- BaBi4O6Br2 (space group I4/mmm): DFT (PBEsol) (remark: doubtful: it includes the strain energy of another functional's geometry) E_form -1.41 eV atom⁻¹
- LaYO3 (space group No. 74), -2% biaxial strain in the (100) plane: hybrid DFT (HSE06) unit-cell parameter a 6.096 Å, lattice constant b 8.502 Å, unit-cell parameter c 5.788 Å, calculated density 6.107 g/cm3, mean nearest-neighbour distance 2.233 Å, minimum distance from La to its nearest neighbors 2.270 Å
- InAl2C (space group P63/mmc), at 6 GPa: HSEsol calculated VBM–CBM gap 0.00 eV
- inverse perovskite Ti3InN, -2.4% biaxial strain in the (111) plane: DFT (PBEsol) atomic volume 14.0 Å3/atom
- HfFe4Al (space group No. 216), spins up-up-down-down: DFT (PBEsol) (remark: doubtful) energy referenced to the calculation started from parallel spins 137.5 meV per Fe atom
- PbHg2ZnTe4 (space group No. 115): DFT (r2SCAN) E_form -0.27 eV atom⁻¹
- BaZrNi2Sb2 (space group No. 160): DFT (PBEsol) atomic volume 22.9 Å3/atom
- Pb2CdBr6 (space group No. 162), -1.5% uniaxial strain along [11-20]: DSH calculated minimum direct band gap 4.391 eV
- Rb4Al5In (space group Imm2), +2% biaxial strain in the (001) plane: DFT (PBEsol) near-Fermi-level density of states (DOS, window half-width ≈ 0.2 eV) 0.097 states/eV per atom, strain energy per atom 4.173 meV/atom, average in-plane normal stress (+ tensile, − compressive) 1.003 GPa
- MnNiGa (space group No. 194): HISS net magnetic moment μ 1.44 Bohr magnetons per atom
- MgCu4P2 (space group R-3m): SevenNet-0 (machine-learned potential) elastic stiffness c44 16.68 GPa, VRH Poisson's ratio 0.434, speed of sound (longitudinal, polycrystalline) 4.775 km/s, shear sound speed (polycrystalline) 1.627 km/s, θ_D from elastic constants 229.9 K
- BaHfAsPO8 (space group No. 8), +2.4% biaxial strain in the (100) plane, other dimensions held: hybrid DFT (HSE06) calculated VBM–CBM gap 6.28 eV
- Cd5MgSe4Te2 (space group P3m1): PET-OMat-S+D3(BJ) (machine-learned potential) atomic volume 30.1 Å3/atom
- Fe3Co3Ni (space group I4mm), -2.4% biaxial strain in the (110) plane: SevenNet-l3i5 (machine-learned potential) (remark: doubtful: it relaxed to a cell whose proportions differ from the given one's by over 8%) strain energy per atom 15.15 meV/atom, average in-plane normal stress (+ tensile, − compressive) -8.922 GPa
- HfZrNi2Au (space group Cmmm), +1% biaxial strain in the (001) plane: DFT (LDA) (remark: doubtful) near-Fermi-level density of states (DOS, window half-width ≈ 0.2 eV) 0.607 states/eV per atom
- Pd3Co2In2 (space group C2/m): PBEsol+DMFT max. long-lived d moment (PM state) 1.327 μ_B, largest instantaneous d-electron local moment 1.755 μ_B, effective mass enhancement 4.119
- CrSO4 (space group No. 15): LC-ωPBE onset of the high-absorption region (α ≥ 10/μm) 11.13 eV, reflectivity at 589 nm 3.620 %, index of refraction n for 589 nm light 1.470, Im(ñ) at 589 nm 0.000, index of refraction n for 193 nm light 1.515, Im(ñ) at 193 nm 0.000
- Y3CoScS7 (space group P63): SevenNet-0 (machine-learned potential) lowest ω_opt(Γ) (< 0 if imaginary) 20.23 cm⁻¹
- Cu2MoO4 (space group No. 15): PET-OMat-S+D3(BJ) (machine-learned potential) (remark: without LO-TO splitting) maximum zone-center phonon frequency (no LO-TO splitting) 864 cm⁻¹
- Mg3In2P4 (space group No. 15), at 6 GPa: GLLB-SC orientationally averaged effective hole mass (harmonic average) 0.520 m0
- Ga2B3N5 (space group Cm), +1.5% biaxial strain in the (010) plane: DFT (PBEsol) strain energy per atom 7.298 meV/atom, average in-plane normal stress (+ tensile, − compressive) 10.03 GPa
- RuInO4 (space group P21/c): DFT (PBEsol) near-Fermi-level density of states (DOS, window half-width ≈ 0.4 eV) 0.596 states/eV per atom, spin polarization ratio near the Fermi energy -6.28 %, maximum local spin moment 0.475 μ_B
- C11b Cr2Al: DFT (PBEsol) atomic volume 12.2 Å3/atom
- In2ZrCl6 (space group No. 162), at 3 GPa: r2SCAN+rVV10 unit-cell parameter a 7.264 Å, unit-cell parameter c 5.328 Å, calculated density 3.639 g/cm3, mean nearest-neighbour distance 2.581 Å, minimum distance from Zr to its nearest neighbors 2.468 Å, distance from Zr to its farthest first-shell neighbor 2.468 Å
- HfPtSe3Te (space group No. 8), at 1.5 GPa: DFT (LDA) near-Fermi-level density of states (DOS, window half-width ≈ 0.2 eV) 0.258 states/eV per atom
- Ti2FePt9 (space group No. 123): DFT (PBEsol) (remark: not the ground state) E_form -0.66 eV atom⁻¹
- In3BAs4 (space group No. 44): PET-MAD-S 1.6 (machine-learned potential) (remark: without LO-TO splitting) maximum zone-center phonon frequency (no LO-TO splitting) 832 cm⁻¹
- VRu3 (space group No. 221): DFT (r2SCAN) atomic volume 13.5 Å3/atom
- VRu2Zn (space group No. 225): MACE-MPA-0 (machine-learned potential) speed of sound (longitudinal, polycrystalline) 6.035 km/s, shear sound speed (polycrystalline) 3.071 km/s, θ_D from elastic constants 428.8 K
- Ca2CuF8 (space group No. 12): AM05 maximum local spin moment 0.000 μ_B
- cubic perovskite BaNiO3 (space group No. 221), on the lattice of SrNiO3: DFT (r2SCAN) maximum local spin moment 0.958 μ_B
- VWSiC3 (space group No. 156): mBEEF near-Fermi-level density of states (DOS, window half-width ≈ 0.2 eV) 0.415 states/eV per atom